According to DFT-PBEsol, zinc-blende BeO has a highest phonon frequency at q = 0 for the cell used in the calculation of 914.9 1/cm.